First-principles data

crystal, system, theory, remark, In IAO charge (ground state) [e]
a-Al2O3-coated a-InGaZnO4, In atom (bonded to 5 O at 2.11 to 2.41 Å and 1 Cl at 2.58 Å; bonded to the added Cl; 0.4 Å into the amorphous Al2O3 from the interface) at an O vacancy with added Cl (charge +1; 2.1 Å into the amorphous Al2O3 from the interface) in a stack, HSE06, one small model of the interface; includes a wider rearrangement of the stack, 1.25